Simulation summary

When Mg2CdPCl3 (space group P4/mmm) is calculated with PET-OMAD-S (machine-learned potential), the single-crystal elastic constant C44 is 30.76 GPa. We ran DFT (PBEsol) on Na3LiS4 (space group #187) (ε_[0001] = -1%, uniaxial) and found that its lattice parameter along the a axis is 4.322 Å, its c is 10.07 Å, its crystallographic density D_x is 2.081 g/cc, its mean NN distance is 2.471 Å, its shortest Li nearest-neighbour distance is 2.714 Å and its maximum distance from Li to its first-shell neighbors is 2.714 Å. We ran DFT (PBE) on TaNbO5 (space group #6) (remark: doubtful) and found that its directionally averaged hole effective mass (harmonic mean) is 2.242 m0. We ran mBJ on ScInSi2O7 (space group #5) (at a pressure of 3 GPa) and found that its calculated band gap is 5.91 eV. We ran DFT (PBEsol) on AuPO2 (space group #166) and found that its crystallographic density D_x is 8.400 g/cc, its mean NN distance is 2.069 Å, its lattice parameter along the a axis is 3.074 Å, its c is 18.83 Å and its mean bond length between the P site and its 6 nearest neighbours is 2.073 Å. We ran MACE-MPA-0 (machine-learned potential) on TaTiO4 (space group #113) and found that its average volume per atom is 11.5 Å3/atom. We ran DFT (PBEsol) on CaF2-type CoSi2 and found that its single-crystal elastic constant C44 is 91.52 GPa. Measurements on it find a C44 of 84 GPa (single crystal, 298 K, ultrasonic). When a two-dimensional (2D) nanosheet of InCl3 is calculated with DFT (r2SCAN), the E_f is -1.37 eV/atom. When Ni3Sn2Bi2 (space group Cm) (+1% uniaxial strain along [100]) is calculated with DFT (PBE), the average volume per atom is 20.5 Å3/atom. When LaSbFe2O6 (space group R32) is calculated with CHGNet 0.3.0 (machine-learned potential), the average volume per atom is 12.2 Å3/atom. We ran DFT (PBE) on B2 RuAl and found that its electronic density of states near the Fermi level (within about 0.2 eV) is 0.787 states/eV per atom and its mean carrier speed at the Fermi energy is 5.602 10⁵ m/s. When YGaAl4N6 (space group #8) (+0.5% (001) biaxial strain) is calculated with DFT (PBE), the lattice parameter along the a axis is 17.15 Å, the b is 3.262 Å, the c is 5.158 Å, the crystallographic density D_x is 4.035 g/cc, the mean NN distance is 1.930 Å and the shortest Y nearest-neighbour distance is 2.145 Å. We ran DFT (PBEsol) on PbCdTe2 (space group #166) (+1% (11-20) biaxial strain) and found that its electronic density of states near the Fermi level (within about 0.2 eV) is 0.136 states/eV per atom, its total energy per atom referenced to zero strain is 1.290 meV atom⁻¹ and its average in-plane normal stress (+ tensile, − compressive) is 0.742 GPa. We ran DFT (PBE) on Cs4PbSnSe6 (space group #8) (+1% (001) biaxial strain) and found that its maximum distance from Cs to its first-shell neighbors is 4.531 Å and its strain along the (001) plane normal is -0.665 %. We ran DFT (PBEsol) on LaMn2Si2 (space group #139) (-1.5% (001) biaxial strain) and found that its strain along the (001) plane normal is 1.678 %. When Ba2PbGeF12 (space group #12) (ε_[010] = -1.5%, uniaxial) is calculated with HSE06@PBE, the calculated band gap is 5.53 eV.